compound	space group	system	functional	remark	result
monoclinic ZrO2	P21/c	Hg on Zr's site, net spin 1 μB at charge +1 and 0 μB at charge 0, in a metastable form at charge +1	HSE06 hybrid DFT	such values missed their lab check	relaxation energy (charge +1, from the geometry of charge 0) 0.86 eV; Huang Rhys factor (charge +1, from the geometry of charge 0) 23; effective phonon energy (charge +1, along the +1/0 configuration coordinate) 30 meV; relaxation energy (charge 0, from the geometry of charge +1) 0.98 eV; Huang Rhys factor (charge 0, from the geometry of charge +1) 27; effective phonon energy (charge 0, along the +1/0 configuration coordinate) 30 meV
ordered Ga0.125Al0.875N	Cm	Zn in an interstitial position, ordered alloy, elemental reference states for all atomic chemical potentials	r2SCAN with HSE06 band edges	a lower state may be missing; not checked against measurements	formation energy with Fermi level in mid gap 5.77 eV; most stable charge with Fermi level in mid gap 2 e